With HSEsol, we obtain for a neutral strontium vacancy (11-fold site) in Sr3Sn4Sb [I4/mcm] (32-atom supercell) a mean density of states in a window of roughly ±0.4 eV centred on E_F of 0.338 states/eV per atom.
Calculations on Fe substituting for Mo in Nb2MoRu [Fm-3m] (1 in 8) with HSE06 yield a mean density of states in a window of roughly ±0.4 eV centred on E_F of 0.305 states/eV per atom, a degree of spin polarisation around E_F of 3.51 %, a total spin moment m_s of the cell of 2.184 Bohr magnetons and a maximum local spin moment of 2.796 Bohr magnetons.
With r²SCAN, we obtain for TiIrGe [Pnma] a volume of 15 Å^3/atom.
Calculations on Lu substituting for Ti in L12 TiPt3 [Pm-3m] (1 in 8) with r²SCAN yield a substitution energy of -1.2 eV.